Computed values

Cs2LiYBi2 [Pmc21] was studied in r²SCAN+rVV10, where its density equals 5.04 g/cm³, its energy above competing phases equals 63 meV/atom and its cohesive energy equals 2.83 eV/atom.